Simulation summary

Cd2SSe (P3m1), (11-20) face, 10.5 Å film by PBEsol -> average nearest-neighbor distance ⟨dNN⟩ 2.519 Å, height difference between the highest and lowest nuclei in the film 8.989 Å, separation of the closest pair of atoms 2.441 Å
V2CaO6 (C2/m), (010) face, 7.3 Å film by PBE -> average nearest-neighbor distance ⟨dNN⟩ 1.764 Å, height difference between the highest and lowest nuclei in the film 6.059 Å, separation of the closest pair of atoms 1.645 Å
In3P2Sb (I-4m2), (100) face, 8.6 Å film by PBEsol -> average nearest-neighbor distance ⟨dNN⟩ 2.579 Å, height difference between the highest and lowest nuclei in the film 7.156 Å, separation of the closest pair of atoms 2.511 Å
Pb6S5Se (P2/m), (110) face, 3.7 Å film by PBE -> average nearest-neighbor distance ⟨dNN⟩ 2.653 Å, height difference between the highest and lowest nuclei in the film 3.191 Å, separation of the closest pair of atoms 2.544 Å
NbS2 (P42/mnm), (100) surface, 9.0 Å film by PBEsol -> average nearest-neighbor distance ⟨dNN⟩ 2.366 Å, height difference between the highest and lowest nuclei in the film 8.734 Å, separation of the closest pair of atoms 2.315 Å
AlGa2P2As (P3m1), (11-20) face, 5.9 Å film by PBEsol -> average nearest-neighbor distance ⟨dNN⟩ 2.358 Å, height difference between the highest and lowest nuclei in the film 4.527 Å, separation of the closest pair of atoms 2.319 Å
InAlSc4N6 (Pmmn), (010) face, 4.7 Å film by PBE -> average nearest-neighbor distance ⟨dNN⟩ 2.120 Å, height difference between the highest and lowest nuclei in the film 2.974 Å, separation of the closest pair of atoms 2.061 Å
HfSnSe2Te2 (Pm), sheet, 1 layer by PBE+D3(BJ) -> average nearest-neighbor distance ⟨dNN⟩ 2.745 Å, height difference Δz between the highest and lowest atoms 3.437 Å, unit-cell parameter a 3.828 Å, lattice constant b 6.933 Å
BiZn (Pbca), (010) face, 4.1 Å film by PBE -> average nearest-neighbor distance ⟨dNN⟩ 2.642 Å, height difference between the highest and lowest nuclei in the film 2.257 Å, separation of the closest pair of atoms 2.556 Å
Ti2ZrN3 (Immm), (010) face, 8.8 Å film by PBE -> average nearest-neighbor distance ⟨dNN⟩ 2.095 Å, height difference between the highest and lowest nuclei in the film 6.643 Å, separation of the closest pair of atoms 2.022 Å
NiAl5 (C2/m), (100) surface, 6.7 Å film by PBE -> average nearest-neighbor distance ⟨dNN⟩ 2.674 Å, height difference between the highest and lowest nuclei in the film 4.654 Å, separation of the closest pair of atoms 2.629 Å
CuS2 (Pa-3), (001) face, 5.7 Å film by r2SCAN -> average nearest-neighbor distance ⟨dNN⟩ 2.152 Å, height difference between the highest and lowest nuclei in the film 4.101 Å, separation of the closest pair of atoms 2.045 Å